Simulation summary

With r2SCAN+rVV10, we obtain for interstitial Ar in trigonal Te (P3121) a QTAIM charge of the Ar atom with the defect in the 0 charge state of -0.10 e.